| crystal | space group | case | method | remark | result | lab value |
|---|---|---|---|---|---|---|
| Cd5ZnS2Se4 | P31m | - | B3PW91 | - | theoretical widest gap near the Fermi level 2.239 eV; theoretical gap between filled and empty levels 2.239 eV | - |
| GdSeO3Cl | Pnma | N substituting for O (2-fold site), 1 in 12 | r²SCANh | - | theoretical widest gap near the Fermi level 2.788 eV; theoretical gap between filled and empty levels 2.434 eV; net spin moment of the cell 29 μB; largest spin moment on one atom 6.949 μB | - |
| orthorhombic indium monosulfide | - | rhenium incorporated on the indium sublattice (ReIn), 1 out of 16 | revM06 | doubtful: the k-points may have missed a band edge, or a crossing of bands | theoretical widest gap near the Fermi level 2.284 eV; theoretical gap between filled and empty levels 2.284 eV | undoped InS (orthorhombic, Pnnm): band gap = 2.07 eV (4.2 K) |
| K2Sb2SeTe3 | No. 1 | - | DD-RSH-CAM | - | theoretical widest gap near the Fermi level 1.849 eV; theoretical gap between filled and empty levels 1.849 eV | - |
| GeBi2Te4 | No. 166 | lutetium incorporated on the bismuth sublattice (LuBi), 1 out of 8 | optB88-vdW | - | theoretical widest gap near the Fermi level 0.863 eV; theoretical gap between filled and empty levels 0.863 eV | undoped GeBi2Te4 (R-3m): band gap = 0.18 eV |
| MgCd3Se2Te2 | Cmm2 | Al substituting for Cd (site 1 of 2), 1 in 12 | r²SCAN+D3(BJ) | - | theoretical widest gap near the Fermi level 1.333 eV; theoretical gap between filled and empty levels 0.000 eV | - |
| HfSeH2 | No. 166 | - | rVV10 | - | theoretical widest gap near the Fermi level 0.700 eV; theoretical gap between filled and empty levels 0.700 eV | - |
| Mg2CdZnO4 | No. 6 | silver incorporated on the cadmium sublattice (AgCd) (site 1 of 2), 1 out of 4 | DD-PBE0 | doubtful | theoretical widest gap near the Fermi level 1.802 eV | - |